- c-BN, C atom occupying a B lattice site paired with a H interstitial, charge +1, spin 1/2, about C3v symmetry, nucleus: C with 1 H at 1.27 Å and 3 N at 1.44 Å, part of the defect and with the most spin: r2SCAN on HSE06 geometries local spin population from Voronoi analysis 0.462 electrons
- ZrHfO4 [Pc], La atom occupying a Hf lattice site paired with an O monovacancy, polar orthorhombic phase, Hf and Zr in alternate (001) planes, charge 0, spin 1/2, on the O site with 2 Hf and 1 Zr at a mean 2.11 Å, about C1 symmetry, nucleus: La with 7 O at 2.30 to 2.82 Å, part of the defect, 3.7 Å from the atom with the most spin: r2SCAN on HSE06 geometries local spin population from Voronoi analysis 0.195 electrons
- monoclinic HfO2 [P21/c], Ba on Hf's site next to Sn on Hf's site, charge -1, spin 1/2, about C1 symmetry, nucleus: Hf with 7 O at 2.02 to 2.32 Å, 2.11 Å from the atom with the most spin: HSE06 local spin population from Voronoi analysis -0.001 electrons, d-projected spin magnetization within the atom's PAW sphere -0.001 electrons
- monoclinic ZrO2 [P21/c], F atom occupying an O lattice site paired with a La atom occupying a Zr lattice site, charge +1, spin 1/2, on the O site with 3 Zr at a mean 2.09 Å, about C1 symmetry, nucleus: La with 6 O at 2.29 to 2.44 Å and 1 F at 2.32 Å, part of the defect, 2.36 Å from the atom with the most spin: PBEsol on HSE06 geometries (remark: a lower, rearranged state exists) local spin population from Voronoi analysis 0.028 electrons